Computed values

Crystal & Space group & Method & Sb 5s orbital occupancy per atom & DOS-weighted average of E − E$_{VBM}$ over occupied Sb 5s states [eV] & Sb 5p orbital occupancy per atom & DOS-weighted average of E − E$_{VBM}$ over occupied Sb 5p states [eV] & As 4s orbital occupancy per atom & DOS-weighted average of E − E$_{VBM}$ over occupied As 4s states [eV] \\
\hline
orthorhombic AsSbTe$_3$ & Pnma & r2SCAN+rVV10 & 1.9 & -9.02 & 2.8 & -3.59 & 1.9 & -10.50 \\